Computed values

r²SCAN+rVV10 predicts that ZnCa<sub>2</sub>AsN [P4/mmm, No. 123] has an atomic volume of 18.3 Å^3/atom.

HSE06 gives Al<sub>8</sub>Ga<sub>2</sub>AgTlS<sub>16</sub> [I-4m2, No. 119] a calculated band gap including spin-orbit coupling of 2.94 eV, a crystallographic density D<sub>x</sub> of 2.97 g/cc and a decomposition energy (negative if stable) of 54 meV/atom.

r2SCAN predicts that MgY<sub>6</sub>Si<sub>2</sub>S<sub>14</sub> [P3, No. 143] has a magnetic moment per atom of 0.00 Bohr magnetons per atom.

HSE06 predicts that 4H-barium manganite has a calculated VBM–CBM gap of 3.42 eV.

HSE06 gives Hg<sub>2</sub>OF<sub>2</sub> [C2/m, No. 12] a magnetic moment per atom of 0.00 Bohr magnetons per atom.

r2SCAN predicts that La5PdSe4 [I4/mmm] has a crystallographic density D<sub>x</sub> of 6.51 g/cc, a decomposition energy (negative if stable) of 34 meV/atom, a cohesive energy E<sub>c</sub> of 5.33 eV per atom and a density of states at the Fermi energy of 0.70 per eV per atom.

r2SCAN predicts that Ga<sub>2</sub>Co<sub>5</sub>Mn [R-3m, No. 166] has a crystallographic density D<sub>x</sub> of 8.80 g/cc, a decomposition energy (negative if stable) of -26 meV/atom, a cohesive energy E<sub>c</sub> of 4.26 eV per atom and a density of states at the Fermi energy of 0.33 per eV per atom.

a hydrogen-like model (on r²SCAN's band mass) gives the aluminum interstitial (Al<sub>i</sub>) in Ga<sub>2</sub>Sr<sub>2</sub>O<sub>5</sub> [Pbca, No. 61] (remark: a hydrogen-like estimate) a donor ionisation energy (E<sub>C</sub> − E<sub>D</sub>) of 0.04 eV.